When a Si-for-Ga substitution next to the As vacancy in GaAs (charge 0, Cs symmetry) is calculated with HSE06 at r²SCAN's lattice, the average Si–As bond length (3 bonds of the defect Si, 64-site supercell, single k-point) is 2.452 angstrom.